SrZrV2O8 (P-3m1) by r²SCAN0 => mean atomic volume 15 Å³ per atom
ordered Mg0.5Zn0.5O (P4/mmm), uniaxial strain ∥ [110]: -3% by r²SCAN => mean atomic volume 9 Å³ per atom
TaAu (Cmmm) by OFR2 => mean atomic volume 17 Å³ per atom
Au1 Cs1 F6 Zr1 (C2) by r²SCAN => mean atomic volume 22 Å³ per atom